## InGaZnO4 in P2/m, Hf on In's site next to interstitial F, with its cations ordered, on the In site with 6 O neighbours at a mean 2.19 Å, net spin 1 μB at charge +1 and 0 μB at charge 0, in a metastable form at charge +1
DFT-HSE06 results
remark: such values missed their lab check
effective phonon frequency ħΩ for charge state +1 in the +1/0 configuration coordinate diagram: 16 meV
Franck–Condon relaxation energy in charge state 0 after a vertical transition from charge state +1: 1.89 eV
HR factor, q = 0, starting at the q = +1 geometry: 76
effective phonon frequency ħΩ for charge state 0 in the +1/0 configuration coordinate diagram: 23 meV
luminescence band width at 0 K for capture of an electron by the defect with charge +1: 0.50 eV

## α-quartz SiO2 in P3221, Al on Si's site next to interstitial H, net spin 1 μB at charge +1 and 0 μB at charge 0
DFT-r2SCAN results
remark: one charge would lose its carrier to a band; depends on the cell's size; such values missed their lab check
effective phonon frequency ħΩ for charge state +1 in the +1/0 configuration coordinate diagram: 23 meV
Franck–Condon relaxation energy in charge state 0 after a vertical transition from charge state +1: 0.50 eV
HR factor, q = 0, starting at the q = +1 geometry: 7.7
effective phonon frequency ħΩ for charge state 0 in the +1/0 configuration coordinate diagram: 33 meV
luminescence band width at 0 K for capture of an electron by the defect with charge +1: 0.52 eV

## bixbyite In<sub>2</sub>O<sub>3</sub>, pair made of tin on the indium site and an indium monovacancy (Sn<sub>In</sub>–V<sub>In</sub>), on In bonded to 6 O at 2.18 Å on average and In bonded to 6 O at 2.19 Å on average, magnetization 2 μB per cell at charge +2 and 1 μB per cell at charge +1
DFT-r2SCAN results
remark: one charge would lose its carrier to a band; such values missed their lab check
effective phonon frequency ħΩ for charge state +2 in the +2/+1 configuration coordinate diagram: 23 meV
Franck–Condon relaxation energy in charge state +1 after a vertical transition from charge state +2: 0.61 eV
HR factor, q = +1, starting at the q = +2 geometry: 16
effective phonon frequency ħΩ for charge state +1 in the +2/+1 configuration coordinate diagram: 30 meV
luminescence band width at 0 K for capture of an electron by the defect with charge +2: 0.40 eV

## monoclinic HfO<sub>2</sub>, pair made of barium on the hafnium site and fluorine on the oxygen site (Ba<sub>Hf</sub>–F<sub>O</sub>), at the O site with 3 Hf neighbors (average distance 2.08 Å), spin moment 1 μB in the +2 charge state and 0 μB in the +1 charge state
DD-r2SCAN results
remark: such values missed their lab check
effective phonon frequency ħΩ for charge state +2 in the +2/+1 configuration coordinate diagram: 25 meV
Franck–Condon relaxation energy in charge state +1 after a vertical transition from charge state +2: 1.55 eV
HR factor, q = +1, starting at the q = +2 geometry: 48
effective phonon frequency ħΩ for charge state +1 in the +2/+1 configuration coordinate diagram: 29 meV
luminescence band width at 0 K for capture of an electron by the defect with charge +2: 0.58 eV